monoclinic Ca<sub>5</sub>AgO<sub>6</sub> (C2/m)
functional: r²SCAN shifted to the HSE06 gap
refractive index at 589 nm (at 26° from c): 1.86
refractive index at 589 nm (at 48° from a): 2.29
refractive index at 589 nm (along b): 2.37

orthorhombic zinc selenate (ZnSeO<sub>4</sub>) (Pmn2<sub>1</sub>)
functional: DFT (r2SCAN)
electron mass (along c): 0.36 m_e
electron mass (along b): 0.37 m_e
electron mass (along a): 0.40 m_e

triclinic C<sub>12</sub>H<sub>11</sub>BrO<sub>4</sub>S (P-1)
functional: r²SCAN+rVV10
volume: 10.4 Å³ per atom

trigonal BaSiTeO<sub>6</sub> (P312)
functional: DFT (r2SCAN)
gap slope with pressure: 46.1 meV/GPa
calculated gap slope with log volume: -5.09 eV
calculated least direct gap slope with log volume: -5.87 eV
hydrostatic bulk modulus: 110 GPa

tetragonal Ca<sub>2</sub>Pd<sub>5</sub>Bi (I4mm)
functional: DFT (r2SCAN)
field gradient Vzz (Ca): -1.12 ×10²¹ V/m²
field gradient's asymmetry (Ca): 0.34
quadrupole coupling size (Ca): 1.11 MHz
highest NQR line (Ca): 0.234 MHz
field gradient Vzz (Bi): 29.5 ×10²¹ V/m²
field gradient's asymmetry (Bi): 0.00

orthorhombic SrMgAgGa<sub>2</sub> (Imm2)
functional: DFT (r2SCAN)
formation energy: -0.38 eV per atom

NaSrAs (Pnma)
functional: r²SCAN+rVV10
mean Bader charge (Na): 0.77 e
mean Bader charge (Sr): 1.37 e
mean Bader charge (As): -2.14 e

triclinic C<sub>30</sub>H<sub>30</sub>Gd<sub>2</sub>N<sub>2</sub>O<sub>16</sub> (P-1)
functional: r²SCAN+rVV10
electrons per atom (filled shells, Gd 4f): 7.1
band centre from the valence band top (filled shells, Gd 4f): -2.28 eV
electrons per atom (filled shells, C 2p): 2.6
band centre from the valence band top (filled shells, C 2p): -4.51 eV
electrons per atom (filled shells, O 2p): 4.7
band centre from the valence band top (filled shells, O 2p): -2.83 eV

CrTiVTe4 (Cm)
functional: DFT (r2SCAN)
nearest neighbours (Cr–Te): 2.74 Å
nearest neighbours (V–Te): 2.78 Å
nearest neighbours (Ti–Te): 2.79 Å

orthorhombic NiBiSb (Pmn2<sub>1</sub>)
functional: DFT (r2SCAN)
mean Bader basin volume (Ni): 14.5 Å³
mean Bader basin volume (Bi): 27.0 Å³
mean Bader basin volume (Sb): 26.0 Å³

cubic Rb<sub>2</sub>PaUS<sub>6</sub> (Fm-3m)
functional: r²SCAN+rVV10 shifted to the HSE06 gap
refractive index at long wavelengths: 2.71
electronic permittivity: 7.33
refractive index at 589 nm: 3.21
onset of direct absorption at 1 per μm: 1.68 eV
calculated onset above band gap: 0.03 eV
onset of direct absorption at 10 per μm: 1.79 eV

tetragonal Y<sub>2</sub>Ni<sub>4</sub>Ge<sub>3</sub>Sb (P-4m2)
functional: DFT (r2SCAN)
states at the Fermi level per eV per atom of its element (Y 4d): 0.57
states at the Fermi level per eV per atom of its element (Ni 3d): 0.53
states at the Fermi level per eV per atom of its element (Ge 4s): 0.050
states at the Fermi level per eV per atom of its element (Ge 4p): 0.32
states at the Fermi level per eV per atom of its element (Sb 5s): 0.065
states at the Fermi level per eV per atom of its element (Sb 5p): 0.20